| crystal | space group | system | theory | cleaving energy [J m-2] |
|---|---|---|---|---|
| NaH2I | P21/m | nanosheet, 2 layers | LDA | 0.07 |
| CaSb2O4 | C2/m | nanosheet, 2 layers | rVV10 | 0.40 |
| Na2PdCl6 (sodium hexachloropalladate(IV)) | R-3 | nanosheet, 3 layers | SevenNet-0+D3(BJ) (machine-learned potential) | 0.29 |
| Zr2TiTe6 | C2/m | nanosheet, 1 layer | rVV10 | 0.45 |
| Ga2Se5 | C2/m | nanosheet, 1 layer | LDA | 0.21 |
| Bi4Sb2SeTe8 | Cm | sheet, 1 layer | r2SCAN+D3(BJ) | 0.30 |
| CdI2-type SiS2 | P-3m1 | sheet, 2 layers | rVV10 | 0.38 |
| InSb2Se | R3m | nanosheet, 2 layers | r2SCAN+D3(BJ) | 0.43 |
| NbSn2S6 | P-31m | nanosheet, 3 layers | r2SCAN+D3(BJ) | 0.25 |
| SbVS4 | C2/m | nanosheet, 2 layers | r2SCAN+D3(BJ) | 0.35 |
| ScBi4SbTe9 | Cm | nanosheet, 2 layers | r2SCAN+D3(BJ) | 0.32 |
| W2SeTe3 | Cm | sheet, 4 layers | r2SCAN+rVV10 | 0.40 |
| Pd2Te2SeS | P3m1 | sheet, 2 layers | rVV10 | 0.95 |
| ZrF4 (zirconium tetrafluoride) | Ccce | nanosheet, 3 layers | HSE06+D3 | 0.21 |
| In4Se3S | P2/m | nanosheet, 1 layer | r2SCAN+D3(BJ) | 0.26 |
| W2S3Te | P2/m | nanosheet, 2 layers | HSE06+D3 | 0.37 |